Crystal, Symmetry, Case, Method, Conduction band minimum below the vacuum level [eV]
SrAuAs (110) surface, I41md, 6.2 Å thick film, HSE03, 3.05